When gaseous TeCl(OSiMe3) (name: chloro(trimethylsiloxo)tellurium) is calculated with ωB97X-D3(BJ), the Hirshfeld charge of the tellurium atom is 0.32 e, the Hirshfeld charge of the chlorine atom is -0.15 e and the q_Hirshfeld(OSiMe3) is -0.17 e.